DFT results

Ag$_{2}$Al in P4/nmm, (100)-oriented surface, film thickness 8.6 Å; WC; theoretical band gap 0.00 eV
IrCoCuAl, (110)-oriented film, roughly 8 Å in thickness, outermost Al sites occupied by Ni; HSE06 hybrid DFT; theoretical band gap 0.00 eV